First-principles data

α-quartz SiO2 in P3_221, Mg_{Si}-S_{O} pair, charge +2, C1 symmetry, local vibrational mode: the only one, mainly a stretch of O-S, in a phonon gap by r2SCAN (remark: its lab check passed, but had no case like this; may lie within the host's longitudinal optical band) -> harmonic wavenumber 901 cm-1, harmonic wavenumber (³⁴S in place of ³²S at the defect's S) 897 cm-1